Task: estimate the r²SCAN ΔSCF on r²SCAN+rVV10 geometries result for a surface O atom (bonded to O and 3 Hf; 2.5 Å below the adsorbate-free surface's top heavy atom; one of 2 alike) beside reacted XeF2 (split into Xe (with no bond to the surface) and 2 × F (on Hf)) on (-111) face of monoclinic-phase HfO2 hydroxylated to 2.3 terminal and 2.3 bridging OH nm⁻² with 2.3 coadsorbed H2O nm⁻² (at a coverage of 0.76/nm²) (remark: its lab check passed, but had no case like this; other products may be lower).
Answer: O 1s core-level shift excluding final-state screening, relative to the same line of the substrate 2.33 eV